Simulation summary

orthorhombic NdOS [Cmce] by r²SCAN (remark: 4f moments left out) -> total magnetic moment per atom 0.00 μ_B/atom
K2CoO2 [Ibam] by r2SCAN+U -> total magnetic moment per atom 0.00 μ_B/atom
tetragonal ordered Ba₀.₅Sr₀.₅O [P4mm] by r²SCAN -> total magnetic moment per atom 0.00 μ_B/atom
orthorhombic Pr₄O₄Se₃ [Amm2] by HSE06 (remark: 4f moments left out) -> total magnetic moment per atom 0.00 μ_B/atom
CsNb2S4 [Pmm2] by r²SCAN -> total magnetic moment per atom 0.00 μ_B/atom
trigonal Ti₂Nb₄O₂N₅ [P3̄m1] by r²SCAN -> total magnetic moment per atom 0.00 μ_B/atom
LaZrOs4 [P63mc] by PBE -> total magnetic moment per atom 0.00 μ_B/atom
orthorhombic Na₄ZnBeO₄ [I222] by r²SCAN -> total magnetic moment per atom 0.00 μ_B/atom